Calculated properties

CH2C(C)C adsorbed on Ru(10-15)
functional: rev-vdW-DF2
minimum adsorbate–surface C–Ru distance: 1.99 Å
d_max(C-C) within the adsorbate: 1.46 Å
C–H bond length in the adsorbate: 1.10 Å